When SnAl2 [P-3m1] (on the lattice of GaAl2) is calculated with DFT-PBEsol, the average DOS within approximately ±0.2 eV of the Fermi level is 0.424 states/eV per atom.
We ran HSE06@PBE on Ge3N4 [P31c] and found that its calculated band gap is 3.71 eV.
We ran DFT-PBE on Li2ScAsS4 [C2/m] and found that its ΔHf is -1.18 eV per atom.
When ordered Rb0.5Li0.5F [C2/c] (uniaxially strained by -1% along [100]) is calculated with DFT-PBEsol, the CBM effective mass is 0.54 m0.